## Ga2AlPTe3 (space group Cm)
r²SCAN results
ρ_calc: 4.927 g/cm³
mean nearest-neighbour (NN) spacing: 2.495 Å
length of lattice vector a: 13.58 Å
unit-cell parameter b: 4.068 Å
length of lattice vector c: 7.169 Å
β (conventional cell): 99.00 deg

## Hf3V (space group Cmcm)
PET-OMat-S (machine-learned potential) results
volume: 20 Å³/atom

## Sr2FeIr4Ge3 (space group P-4m2), -0.75% uniaxial strain along [110]
GGA-PBEsol results
near-Fermi-level density of states (DOS, window half-width ≈ 0.2 eV): 0.585 states/eV per atom
spin polarisation near the Fermi level: -33.80 %
highest spin magnetic moment among all atomic sites: 2.742 μ_B
strain-induced change in total energy: 0.509 meV atom⁻¹
σ (uniaxial, tension positive): -1.152 GPa

## ZrTa2VS8 (space group P2/m)
LDA results
net magnetic moment μ: 0.1 μ_B/atom